{"compound": "ordered CaZn0.5Hg0.5As", "space_group": "Cm, No. 8", "method": "LDA", "remark": "doubtful: it includes the strain energy of another functional's geometry", "enthalpy of mixing ΔH_mix from the C2/m end members CaZnAs and CaHgAs [meV atom⁻¹]": -16.73}